Within r2SCAN, Rb6(As2O7)(ClO4)2 in R-3m, no. 166 is found to have an ε∞ (r2SCAN) of 2.30.
Within r2SCAN, LiIn5Se8 in P-42m, no. 111 is found to have an ε∞ (r2SCAN) of 6.38.